| formula | symmetry | system | theory | Bader charge of the Zn atom (defect charge +2) [e] | Bader charge of the Zn atom (defect charge 0) [e] |
|---|---|---|---|---|---|
| zinc-blende CdTe | No. 216 | Zn interstitial ($\mathrm{Zn_{i}}$) | r2SCAN+rVV10 | 0.65 | 0.02 |